Calculated properties

## LiCu2GaS4 (No. 82)
r²SCAN results
remark: the magnetic order is undecided
magnetic moment: 0.11 μB per atom